Calculated properties

Q: What does r2SCAN meta-GGA give for an In atom (neighbours O at 2.09, 2.12, 2.12, 2.22, 2.22 and 2.34 Å; nearest metal Ga at 3.13 Å; 4.75 Å from the defect) at an O vacancy (charge +1; the missing O was bonded to 1 In, 1 Ga and 1 Zn; nearest metals Zn at 1.7 Å, Ga at 2.1 Å, In at 2.5 Å, Ga at 3.2 Å and Ga at 3.5 Å) in a-InGaZnO4 obtained at a quenching rate of 270 K ps⁻¹ (remark: not checked against measurements; a learned potential made the glass; this method's Ga and In couplings were 30 to 70% too small in two measured radicals; the isotropic part lacks core polarization; this form is never the stable one in HSE06)?
A: The isotropic ¹¹⁵In hyperfine coupling is 70.9 MHz, the principal ¹¹⁵In hyperfine value (smallest in size) is 67.3 MHz, the principal ¹¹⁵In hyperfine value (middle in size) is 67.8 MHz and the principal ¹¹⁵In hyperfine value (largest in size) is 77.7 MHz.

Q: What does r2SCAN+rVV10//rev-vdW-DF2 give for the reaction Al(CH3CH(CH2)CH3)* + H* → Al* + CH3CH(CH3)CH3* on Al-terminated RuAl(100) (remark: this method puts whole depositions too far uphill)?
A: The reaction energy (each species adsorbed separately) is -0.43 eV.

Q: What does r2SCAN+rVV10 give for Pca2₁ ZrO2 with 12.5% Cr on cation sites, compensated by vacancies on 3.12% of O sites (stress-free, Zr28Cr4O62 SQS supercell, one configuration)?
A: The effective coordination number of Cr is 5.8, the mean bond length of Cr is 2.012 Å, the effective coordination number of Zr is 6.5, the mean bond length of Zr is 2.133 Å, the effective coordination number of O is 3.3 and the mean bond length of O is 2.117 Å.

Q: What does r2SCAN meta-GGA give for an O atom (bonded to 4 In; 2.87 Å from the defect) at an O vacancy (charge 0; the missing O was bonded to 4 In; nearest metals In at 1.8 Å, In at 2.2 Å, In at 2.3 Å, In at 2.4 Å and Ga at 3.6 Å) in amorphous indium gallium oxide with an atomic In:Ga ratio of 3:1 (remark: such values missed their lab check; a learned potential made the glass)?
A: The quadrupole coupling C_Q of ¹⁷O is 3.00 MHz and the field-gradient asymmetry η is 0.34.

Q: What does HSE06-D3(BJ) on r2SCAN+rVV10 geometries give for one Ar atom on free-standing monolayer h-BN with a triangular nine-atom hole (six B and three N) whose 9 rim atoms each carry one H (remark: r2SCAN+rVV10 missed its lab check on the few such cases measured)?
A: The adsorption energy (in its physisorption well, negative if bound) is -0.125 eV.

Q: What does ωB97M-V//ωB97X-D3(BJ) give for the gas-phase dissociation tmeda⁺ → (CH3)2NCH2CH2N(CH2)CH3 + H⁺ (parent molecule: tetramethylethylenediamine) (remark: not checked against measurements)?
A: The dissociation energy at 0 K is 10.11 eV.

Q: What does PBE0-D3(BJ) on r2SCAN+rVV10 geometries give for one CO molecule in vitreous SiO2 (diffusion bottleneck of a single cell, in an Si9O9 ring, centered 2.25 Å from the closest atom of the guest-free glass, closest contact d(C–O) = 2.56 Å) (remark: not checked against measurements; a learned potential made the glass)?
A: The barrier to permeation (highest point of the easiest path through the glass, relative to the free gas) is 0.78 eV and the barrier to diffusion (highest point of the easiest path through the glass, relative to the lowest site) is 1.13 eV.

Q: What does r2SCAN+rVV10 give for the Si0.5Ge0.5(100)-(2×1):Cl surface (one Cl on each dimer atom) with 19.6 O per nm² then adsorbed (lateral cell area of 1.23 nm²) (remark: a rebuilt layer, which a real surface needn't reach; from a provisional projection; one random arrangement of the alloy)?
A: The mean ICOHP of the intact back bonds to Ge before the modification (surface Ge bonded to 1 O of the added atoms) is -5.13 eV and the mean ICOHP of the intact back bonds to Ge after the modification (surface Ge bonded to 1 O of the added atoms) is -3.58 eV.

Q: What does transition-state theory on optB88-vdW//r2SCAN+rVV10 give for the reaction N-[C6H12BO2]* + MoCl5 → N-MoCl4* + [C6H12BO2]Cl at a full inhibitor layer of pinacolborane (bound by HBpin + H* → BC6H12O2* + H2; 1.7 per nm²), less one molecule per cell, on NH2/NH-terminated amorphous Si3N4 (4.3 NH2/nm², 4.3 NH/nm²) (1.16 nm² supercell, gas pressure 10 Pa) (remark: not checked against measurements; its edge-sharing tetrahedra may be unusually reactive; one patch of a glass that a learned potential made; the slab has a lower form; with estimated vibrations)?
A: The log10 of the rate constant of the reaction from the adsorbed state in s⁻¹ (400 °C) is -11.3.

Q: What does transition-state theory on rev-vdW-DF2//r2SCAN+rVV10 give for the reaction Hf(NEtMe)4 → Hf(NEtMe)3* + NEtMe* (Hf(NEtMe)4 = tetrakis(ethylmethylamido)hafnium) at a full inhibitor layer of acetylacetone (enol) (bound by Hacac → C5H7O2* + ½ H2; 2.5 per nm²) on bare Ru(0001) (1.57 nm² cell, gas at 10 Pa) (remark: not checked against measurements; the inhibitors move aside, over an unknown barrier; with estimated vibrations)?
A: The log10 of the net rate per site in s⁻¹, ignoring competing reactions (150 °C) is -17.7, the log10 of the net rate per site in s⁻¹, ignoring competing reactions (250 °C) is -15.7 and the log10 of the net rate per site in s⁻¹, ignoring competing reactions (350 °C) is -14.2.

Q: What does B2GP-PLYP-D3(BJ)//ωB97X-D3(BJ) give for the gas-phase dissociative ionization e⁻ + HCOOMe → O2CH⁺ (rearranged) + CH3 + 2 e⁻ (parent molecule: methyl formate) (remark: this method's mean absolute error is over its lab check's limit)?
A: The thermochemical threshold energy at 0 K is 11.23 eV.

Q: What does ωB97M-V//ωB97X-D3(BJ) give for gaseous Al(NH2) (name: amidoaluminium)?
A: The Al 3s share of the orbital emptied by vertical ionization is 65 %, the Al 3p share of the orbital emptied by vertical ionization is 15 %, the N 2p share of the orbital emptied by vertical ionization is 9 %, the N 2s share of the orbital emptied by vertical ionization is 4 % and the root-mean-square radius of the orbital emptied by vertical ionization is 1.6 Å.

Q: What does r2SCAN with half a core hole give for an O atom (of a hydroxyl; neighbours Ga at 1.82 Å (which has 4 O), In at 2.13 Å (6 O); H at 1.010 Å; 1.01 Å from the defect) at interstitial H (charge +1; as a hydroxyl; nearest metals Ga at 2.3 Å, Ga at 2.3 Å, Zn at 2.4 Å, Zn at 2.5 Å and In at 2.6 Å) in amorphous In-Ga-Zn-O (In:Ga:Zn = 2:2:1) (broadened by 1 eV, energy scale aligned to the experimental peak of ZnO) (remark: such values missed their lab check; a learned potential made the glass; includes a lasting rearrangement of the glass)?
A: The onset of the O K-edge absorption (where the cross-section reaches 0.25 Mb) is 533.88 eV, the centroid of the O K-edge absorption (over 528 to 548 eV) is 540.89 eV, the peak energy of the O K-edge absorption (1st of 3 peaks) is 535.5 eV, the peak energy of the O K-edge absorption (2nd of 3 peaks) is 542.0 eV and the peak energy of the O K-edge absorption (3rd of 3 peaks) is 545.4 eV.

Q: What does r2SCAN+rVV10 give for octylphosphonic acid adsorbed on clean (110) surface of tungsten (lateral cell area: 1.48 nm²) (remark: crowded by its periodic images)?
A: The change in the cell's dipole moment on adsorption (positive if its positive end points outward) is 0.84 e Å, the change in work function on adsorption is -1.02 eV, the zero-point correction to the adsorption energy is -0.05 eV and the harmonic entropy of adsorption (250 °C, 1 bar) is -248 J/(mol K).

Q: What does rev-vdW-DF2//r2SCAN+rVV10 give for SiMe3(NHSiMe3) adsorbed on bare AlN(10-10) (non-dissociative adsorption, θ = 0.59 nm⁻²) (remark: not checked against measurements; at best metastable, as a reacted form is lower in r2SCAN+rVV10)?
A: The adsorption energy (negative if bound) is -1.90 eV.

Task: estimate the harmonic transition-state theory on r2SCAN+rVV10//rev-vdW-DF2 result for SiCl3OC(CH3)(CHC(CH3)(O))* → acac* + SiCl3* on the Si-terminated IrSi(011) surface (b < a < c) (acac: acetylacetonate) (remark: the same calculation in rev-vdW-DF2 missed its lab check on barriers; a lower, chelated state may have been missed).
Answer: log10 of the forward rate constant in s⁻¹ (200 °C) -4.6, log10 of the forward rate constant in s⁻¹ (300 °C) -1.4 and log10 of the forward rate constant in s⁻¹ (400 °C) 0.8